[r2SCAN + transition-state theory with a kT/h prefactor] O vacancy in the vicinity of the a-InGa3Zn2O8/a-HfO2 interface, 2.6 Å into the amorphous InGa3Zn2O8 from interface 2, total charge 0, reaction: the O vacancy + H2 → 2 H on its cations (remark: one path at one site in one model; the H2 is bound to the site; not checked against measurements): log10 of the zero-point-energy-corrected forward reaction frequency in Hz (s⁻¹) at 125 °C = 9.5, log10 of the zero-point-energy-corrected forward reaction frequency in Hz (s⁻¹) at 400 °C = 11.1, log10 of the backward rate constant in s⁻¹, including ZPE correction, at 125 °C = -1.1, log10 of the backward rate constant in s⁻¹, including ZPE correction, at 400 °C = 4.9